Crystal & Case & Functional & Remark & Result \\
\hline
gas-phase protolysis Hf(N(CH3)2)4 + (CH3)2NNH2 → Hf(CH3N(CH3)NH)(N(CH3)2)3 + HN(CH3)2 & - & ωB97X-D3(BJ) & - & Hf–N interatomic distance for the bond that reacts in the first reactant 2.05 Å; Hf–N Mayer bond order in the first reactant (reacting bond) 1.04; net charge on the Hf atom in reactant 1 by Hirshfeld partitioning 0.70 e; length of the hydrogen–nitrogen bond that reacts in the second reactant 1.01 Å; Mayer bond order of the reacting H-N bond in the second reactant 0.99 \\
gaseous Hf(NHtBu)(OMe)3⁻ & doublet, anion of: (tert-butylamido)trimethoxohafnium & ωB97X-D3(BJ) & the ion is at best metastable & R_Hf–N 2.083 Å; min. Hf-O distance (centre to ligand) 1.977 Å; longest Hf–O distance from the central atom to a ligand 1.996 Å; smallest N–Hf–O valence angle 93 degrees; largest ∠N–Hf–O 114 degrees; smallest O–Hf–O bond angle 94 degrees \\